Calculated properties

compound & symmetry & theory & bulk modulus [GPa] \\
\hline
CoPdCu2N & P4/mmm & GGA-PBEsol & 206 \\
CrLi8 & I4/mmm & GGA-PBEsol & 17 \\
ordered Ba0.5Sr0.5MoO4 & I-4m2 & GGA-PBEsol & 61 \\
Cs4MoWO4S4 & C2 & SevenNet-l3i5 (machine-learned potential) & 10 \\
ordered Ba0.5Sr0.5PbO2 & Cmmm & GGA-PBEsol & 92 \\
Sn7Pb & P-43m & SG4 & 40 \\
PtAuZn & I4mm & PET-OMat-S (machine-learned potential) & 150 \\
BaPt2Al2 & I4/mmm & SevenNet-0 (machine-learned potential) & 73 \\
GaAl3PN3 & Pm & GGA-PBEsol & 153 \\
HfTaAl4 & F-43m & HSE06 hybrid DFT & 140 \\
Li2BeSnTe4 & I-4 & GGA-PBEsol & 30 \\
ZrSnS4 & I-4 & GGA-PBEsol & 10 \\
Zr2VC3 & P-3m1 & PET-OMAD-S (machine-learned potential) & 244 \\
Ba9TeSe2 & C2/m & r2SCAN meta-GGA & 13 \\
Mo3Sn & P4/mmm & N12 & 220 \\
AlInAsBi & Pmm2 & PET-MAD-S 1.6 (machine-learned potential) & 50 \\